According to hybrid DFT (HSE06), the point defect Li_i in monoclinic HfO2 (space group P21/c) (charge 0, spin 1/2, about C1 symmetry, nucleus: Hf with 7 O at 2.05 to 2.26 Å, 5.62 Å from the atom with the most spin) (remark: hardly checked against measurements for such a metal; this charge is never the stable one; the orbital term is left out, and may be large; the isotropic part lacks core polarization) has a ¹⁷⁷Hf A-tensor eigenvalue of smallest magnitude of 16.2 MHz, an intermediate-magnitude principal value of the ¹⁷⁷Hf hyperfine tensor of 17.2 MHz and a ¹⁷⁷Hf A-tensor eigenvalue of largest magnitude of 17.6 MHz.